PET-OMat-S+D3(BJ) (machine-learned potential) run on PtSSe, nanosheet, 180°-twisted bilayer, Se-on-Se stacking finished: bilayer binding energy = 0.532 J/m²
PET-OMAD-S+D3(BJ) (machine-learned potential) run on MoSe₂ (molybdenum(IV) selenide), nanosheet, 180°-twisted bilayer, Se-on-Se stacking finished: bilayer binding energy = 0.577 J/m²
PBE+D3 run on SbGaSe₂S, nanosheet, parallel bilayer, Se-on-S stacking (remark: doubtful: it includes the strain energy of another functional's geometry) finished: bilayer binding energy = 0.208 J/m²
PET-MAD-S 1.6+D3(BJ) (machine-learned potential) run on WS₂ (tungsten(IV) sulfide), nanosheet, two monolayers stacked with a 180° twist, sulfur above tungsten finished: bilayer binding energy = 0.459 J/m²
PBE+D3(BJ) run on SnO₂ (tin(IV) oxide), nanosheet, 180°-twisted bilayer, O-on-O stacking finished: bilayer binding energy = 0.190 J/m²
PBE+D3(BJ) run on PtSe₂ (platinum(IV) selenide), nanosheet, two monolayers stacked with a 180° twist, selenium above deeper-lying selenium finished: bilayer binding energy = 0.514 J/m²
vdW-DF run on MoSeTe, sheet, two layers, parallel, Te over Se finished: bilayer binding energy = 0.213 J/m²
MACE-MPA-0+D3(BJ) (machine-learned potential) run on PbI2, sheet, two layers, turned 180°, I over a deeper I finished: bilayer binding energy = 0.184 J/m²
GGA-PBEsol run on Tl₂O (dithallium oxide), nanosheet, parallel bilayer, Tl-on-Tl stacking finished: bilayer binding energy = 0.059 J/m²
HSEsol run on BiSbSe₂Te, nanosheet, two monolayers stacked with a 180° twist, selenium above tellurium (remark: doubtful: it includes the strain energy of another functional's geometry) finished: bilayer binding energy = 0.061 J/m²
rev-vdW-DF2 run on BP (boron monophosphide), nanosheet, 180°-twisted bilayer with B in the hollow position finished: bilayer binding energy = 0.253 J/m²
SevenNet-0+D3(BJ) (machine-learned potential) run on MoS₂ (moly disulfide), nanosheet, 180°-twisted bilayer, S-on-S stacking finished: bilayer binding energy = 0.412 J/m²
PBE+D3(BJ) run on TlGaSeTe, nanosheet, 180°-twisted bilayer with Te in the hollow position finished: bilayer binding energy = 0.335 J/m²
PBE+D3(BJ) run on WSTe, nanosheet, two monolayers stacked with a 180° twist, sulfur above tellurium finished: bilayer binding energy = 0.401 J/m²
PBE+D3(BJ) run on InGaSSe, nanosheet, bilayer, parallel stacking, S above a hollow site finished: bilayer binding energy = 0.291 J/m²
PBE+D3(BJ) run on GeSSe, nanosheet, two monolayers stacked with a 180° twist, selenium above sulfur finished: bilayer binding energy = 0.215 J/m²
MACE-MPA-0+D3(BJ) (machine-learned potential) run on PbHgTe₂, nanosheet, parallel bilayer, Te-on-Hg stacking finished: bilayer binding energy = 0.335 J/m²
PBE+D3(BJ) run on InGaSe₂, nanosheet, parallel bilayer, Se-on-Ga stacking finished: bilayer binding energy = 0.300 J/m²
PBE+D3(BJ) run on InS (indium(II) sulfide), nanosheet, 180°-twisted bilayer, S-on-S stacking finished: bilayer binding energy = 0.178 J/m²
PET-OMat-S+D3(BJ) (machine-learned potential) run on GaTe, sheet, two layers, turned 180°, Te over Ga finished: bilayer binding energy = 0.291 J/m²
PBE+D3 run on InSe (indium(II) selenide), nanosheet, bilayer, parallel stacking, Se above a hollow site finished: bilayer binding energy = 0.279 J/m²
LDA run on MoTe₂ (molybdenum(IV) telluride), nanosheet, 180°-twisted bilayer, Te-on-Te stacking finished: bilayer binding energy = 0.086 J/m²
PBE+D3(BJ) run on Bi₂Se₃ (dibismuth triselenide), nanosheet, parallel bilayer, Se-on-Se stacking finished: bilayer binding energy = 0.222 J/m²
PBE+D3(BJ) run on ZrSeTe, nanosheet, 180°-twisted bilayer with Te in the hollow position finished: bilayer binding energy = 0.484 J/m²
PET-OMat-S+D3(BJ) (machine-learned potential) run on HfSe₂ (hafnium(IV) selenide), nanosheet, parallel bilayer, Se-on-Se stacking finished: bilayer binding energy = 0.247 J/m²
PBE+D3(BJ) run on GaS (gallium monosulfide), nanosheet, parallel bilayer, S-on-S stacking finished: bilayer binding energy = 0.187 J/m²
PBE+D4 run on BiSbSe₃, nanosheet, two monolayers stacked with a 180° twist, selenium above antimony finished: bilayer binding energy = 0.364 J/m²
PBE+D3(BJ) run on CdCl₂ (cadmium dichloride), nanosheet, parallel bilayer, Cl-on-Cl stacking finished: bilayer binding energy = 0.120 J/m²
PBEsol+D3 run on InGaTe₂, nanosheet, 180°-twisted bilayer, Te-on-Te stacking finished: bilayer binding energy = 0.191 J/m²
r2SCAN+D3(BJ)-ATM run on Y2Te2Se, sheet, two layers, parallel, Te over Y finished: bilayer binding energy = 0.209 J/m²
LDA run on CdBr₂ (cadmium dibromide), nanosheet, 180°-twisted bilayer, Br-on-Br stacking finished: bilayer binding energy = 0.056 J/m²
rev-vdW-DF2 run on GeSb₂Se₄, nanosheet, parallel bilayer, Se-on-Se stacking finished: bilayer binding energy = 0.205 J/m²